Computed values

Crystal & Symmetry & Case & Method & Remark & Result \\
\hline
A-type lanthanum(III) oxide & - & complex of a zirconium-on-lanthanum substitution and an oxygen interstitial, charge +2, spin 1/2, about C1 symmetry, nucleus: O with 4 La at 2.37 to 2.40 Å, 2.76 Å from the atom with the most spin & r2SCAN on HSE06 geometries & in a test radical the isotropic part was over 25% off the all-electron value & ¹⁷O hyperfine coupling (Axx + Ayy + Azz)/3 -8.07 MHz; axial component of the ¹⁷O hyperfine tensor, (A∥ − A_iso)/2 -7.69 MHz \\
Ge/AlN(10-10) (single adatom, bare surface) & - & - & transition-state theory on rev-vdW-DF2 with r2SCAN+rVV10's prefactor & the same calculation in r2SCAN+rVV10 missed its lab check on barriers; assumes that the spin changes freely along the path & Γ_hop per path in the easiest direction at 25 °C 1.5e+09 s⁻¹; Γ_hop per path in the easiest direction at 100 °C 6.7e+09 s⁻¹; Γ_hop per path in the easiest direction at 250 °C 3.7e+10 s⁻¹; Γ_hop per path in the easiest direction at 400 °C 9.7e+10 s⁻¹ \\
amorphous Ga-Zn-O with Ga:Zn = 1:5 & - & O atom (bonded to 4 Zn; 3.89 Å from the defect) at interstitial H (charge -1; as a hydroxyl; nearest metals Ga at 2.4 Å, Zn at 2.6 Å, Zn at 2.7 Å, Zn at 2.8 Å and Zn at 2.8 Å) & HSE06 on r2SCAN geometries & such values missed their lab check; a learned potential made the glass; metals trap two of the electrons, and in HSE06 such forms are almost never as stable as charge +1; includes a lasting rearrangement of the glass & C_Q(¹⁷O) -2.34 MHz \\
Ni(CO)4* on Si-terminated NiSi2(111) precovered with 15.6 Si*/nm² & - & 1.15 nm² surface supercell & r2SCAN+rVV10//rev-vdW-DF2 & the same calculation in rev-vdW-DF2 missed its lab check on clean surfaces & surface binding energy of the adsorbate, Eb (negative if bound) -0.35 eV; change in adsorption energy relative to the clean surface (positive = weaker binding) 0.07 eV \\
gaseous Al(CH3)(OH)2 & - & - & ωB97X-D3(BJ) & - & dipole moment μ 1.51 D \\
Na/Al co-doped rocksalt ZnO with 4.17% Na and 4.17% Al on the cation sites & - & cell and ions relaxed to zero stress, single Zn44Na2Al2O48 SQS cell & PBEsol & not checked against measurements & a-axis lattice constant 4.265 angstrom \\
N-doped γ-InSe (space group R3m), 6.25% N on the Se sublattice, 1.1×10²¹ cm⁻³ & - & bulk layered crystal, periodic array of neutral dopants, site beside 3 In (in its layer's upper half, along z), at the undoped r2SCAN+rVV10 lattice, site symmetry 3m & r2SCAN+rVV10 & not checked against measurements; another form is close in energy, and other methods may prefer it & stress-free strain perpendicular to c -0.762 %; ratio of linear lattice strain to dopant concentration, ε/N -7.27 Å3; computed change in Eg due only to the lattice strain from the dopants 0.073 eV \\
polar o-HfO2 co-doped on the cation sublattice with Ca (3.12%) and Ta (6.25%) & - & cell and ions relaxed to zero stress, single Hf29Ta2CaO64 SQS cell & PBEsol & not checked against measurements & VRH bulk modulus 215 GPa; G_VRH 111 GPa \\
α-Al2O3 & R-3c & Mg on Al's site next to N on O's site, charge +2, atom: O with 1 N at 1.50 Å, 2 Al at 1.91 to 2.01 Å and 1 Mg at 2.07 Å, 1.5 Å from the defect & PBEsol ΔSCF on r2SCAN geometries & such values missed their lab check & O 1s core-level binding energy shift from the defect-free crystal 2.93 eV \\
Hf(NH2)I3* + H* → Hf(NH2)I2* + HI* step on the (100) surface of HfN with mixed Hf/N termination & - & - & rev-vdW-DF2 & this method missed its lab check; freeing the products takes more than this barrier; a reactant or product has no intact minimum & ETS − EIS, with the reactants adsorbed separately as the initial state 2.72 eV \\
bare β-Si3N4(10-10) & - & Cl atom (bonded to Si of the surface; one of 2 alike) of reacted AlCl3 (split into AlCl (on N) and 2 × Cl (on Si)), coverage 0.76 per nm² & PBEsol ΔSCF on r2SCAN+rVV10 geometries & not checked against measurements; other products may be lower & EB(Cl 2p3/2) − EB(Cl 2p3/2, Cl bonded to Al in AlCl3 gas) -0.98 eV \\
monoclinic hafnium dioxide & P2_1/c & complex of a niobium-on-hafnium substitution and a sulfur-on-oxygen substitution, charge -1, spin 1, on the O site with 3 Hf at a mean 2.08 Å, about C1 symmetry, nucleus: Hf with 7 O at 2.05 to 2.26 Å, 3.31 Å from the atom with the most spin & r2SCAN on HSE06 geometries & - & ∫(ρ↑ − ρ↓) dV over the atom's Voronoi cell 0.012 electrons \\